Simulation summary

electron-impact ion-pair formation from gas-phase CoF3 giving CoF2⁺ and F⁻ by CCSD(T)//ωB97X-D3(BJ) (remark: not checked against measurements) => thermochemical onset at 0 K 10.94 eV
the gas-phase dissociative ionization e⁻ + Et2S → CH3CH2SCH2 + CH3⁺ + 2 e⁻, parent molecule: diethyl sulfide by ωB97M-V//ωB97X-D3(BJ) (remark: not checked against measurements) => thermochemical onset at 0 K 13.19 eV